Computed values

| Crystal | Symmetry | Case | Method | Remark | Result |
|---|---|---|---|---|---|
| baddeleyite-type HfO₂ | - | indium-vacancy pair (InHf–VO), charge 0, spin 1/2, on the O site with 3 Hf at a mean 2.08 Å, about C1 symmetry | PBEsol on HSE06 geometries | this charge is never the stable one | total hafnium spin population 0.26 electrons; total indium spin population 0.30 electrons; total oxygen spin population 0.44 electrons |
| HfSiO₄ | I4₁/amd | nitrogen-vacancy pair (NO–VO), charge 0, spin 1/2, about Cs symmetry | r2SCAN on HSE06 geometries | this charge is never the stable one | total hafnium spin population 0.18 electrons; total nitrogen spin population 0.12 electrons; total oxygen spin population 0.25 electrons; total silicon spin population 0.46 electrons |
| ordered Hf₀.₅Zr₀.₅O₂ | Pc | titanium substitutional on hafnium (TiHf), polar orthorhombic phase, Hf and Zr in alternate (001) planes, charge +1, spin 1/2, about C1 symmetry | PBEsol on HSE06 geometries | a lower, rearranged state exists | total hafnium spin population -0.01 electrons; total oxygen spin population 1.04 electrons; total titanium spin population -0.02 electrons; total zirconium spin population -0.01 electrons |